{"formula": "orthorhombic RbNa₂H₃", "sg": "Immm", "xc": "DFT-r2SCAN", "volume [Å³ per atom]": 18.3}
{"formula": "orthorhombic Mg₂NiRhSb₂", "sg": "Ibam", "xc": "DFT-r2SCAN", "volume [Å³ per atom]": 18.9}